Calculated properties

## cubic TiB (Fm-3m), on the lattice of TiC
GGA-PBEsol results
density of electronic states g(E) within roughly 0.2 eV on either side of the Fermi level: 0.517 states/eV per atom
average Fermi velocity: 6.327 10⁵ m/s
Voigt–Reuss–Hill shear modulus: 113.2 GPa
isotropic Young's modulus in the Voigt–Reuss–Hill (VRH) scheme: 301.5 GPa
elastic modulus C$_{11}$: 697.5 GPa
elastic modulus C$_{12}$: 98.90 GPa
experiment: unstrained TiB (Pnma): Young's modulus = 371 GPa

## Ag$_{3}$In$_{2}$Ni$_{3}$ (R3m), P = 3 GPa
TPSS results
density of electronic states g(E) within roughly 0.2 eV on either side of the Fermi level: 0.600 states/eV per atom